Within r2SCAN+rVV10, CuMnTe$_{2}$ (P$\bar{4}$m2) is found to have a number of 3d electrons per copper atom in filled states of 9.7, a barycentre of the filled part of the Cu 3d band referenced to the Fermi energy of -2.41 eV, a number of 3d electrons per manganese atom in filled states of 5.4, a barycentre of the filled part of the Mn 3d band referenced to the Fermi energy of -3.26 eV, a number of 5s electrons per tellurium atom in filled states of 1.8 and a barycentre of the filled part of the Te 5s band referenced to the Fermi energy of -11.16 eV.
La$_{2}$YCu$_{2}$Al$_{7}$ (R$\bar{3}$m) was studied in DFT-r2SCAN, where its number of 5d electrons per lanthanum atom in filled states equals 2.5, its barycentre of the filled part of the La 5d band referenced to the Fermi energy equals -2.06 eV, its number of 4f electrons per lanthanum atom in filled states equals 0.2, its barycentre of the filled part of the La 4f band referenced to the Fermi energy equals -1.32 eV, its number of 4d electrons per yttrium atom in filled states equals 2.1 and its barycentre of the filled part of the Y 4d band referenced to the Fermi energy equals -2.15 eV.
VPd$_{4}$Pt$_{3}$ (Pmmn) was studied in DFT-r2SCAN, where its number of 3d electrons per vanadium atom in filled states equals 3.7, its barycentre of the filled part of the V 3d band referenced to the Fermi energy equals -2.30 eV, its number of 4d electrons per palladium atom in filled states equals 9.3, its barycentre of the filled part of the Pd 4d band referenced to the Fermi energy equals -2.78 eV, its number of 5d electrons per platinum atom in filled states equals 8.9 and its barycentre of the filled part of the Pt 5d band referenced to the Fermi energy equals -3.60 eV.
FeCoPd4 (P4/mmm) was studied in DFT-r2SCAN, where its number of 3d electrons per iron atom in filled states equals 6.5, its barycentre of the filled part of the Fe 3d band referenced to the Fermi energy equals -3.45 eV, its number of 3d electrons per cobalt atom in filled states equals 7.6, its barycentre of the filled part of the Co 3d band referenced to the Fermi energy equals -2.75 eV, its number of 4d electrons per palladium atom in filled states equals 9.3 and its barycentre of the filled part of the Pd 4d band referenced to the Fermi energy equals -3.00 eV.